{"compound": "hydrogen-covered AlN(000-1)", "system": "reaction AlCH3(g) + H* → AlH(CH3)* (insertion in a surface bond) at a surface N atom, H on three top atoms in four, 1.00 nm² cell", "method": "r²SCAN+rVV10", "change in outward dipole moment per cell from the initial surface to the transition state [e Å]": -0.38, "change in the supercell dipole normal to the surface (positive outward), products adsorbed vs. before the step [e Å]": -0.48}